Computed values

Q: What does PET-MAD-S 1.6 (machine-learned potential) give for BaLuTe₂H in P4/mmm, #123 (keeping the BaLuTe₂F lattice)?
A: The C44 is 19.93 GPa, the VRH Poisson's ratio is 0.211, the polycrystalline longitudinal sound velocity is 3.511 km/s, the transverse sound velocity vt of the polycrystalline aggregate is 2.125 km/s and the Debye temperature (elastic) is 223.9 K.